{"compound": "In3GaP2As2", "space_group": "Amm2", "method": "hybrid DFT (HSE06)", "lattice constant a [Å]": 4.158, "lattice constant b [Å]": 8.348, "lattice constant c [Å]": 11.81, "density [g/cm³]": 5.069, "mean distance to the nearest neighbour [Å]": 2.502}
{"compound": "Ni7V", "space_group": "Fm-3m", "method": "DFT (r2SCAN)", "remark": "doubtful", "net magnetic moment [μB/atom]": 0.30}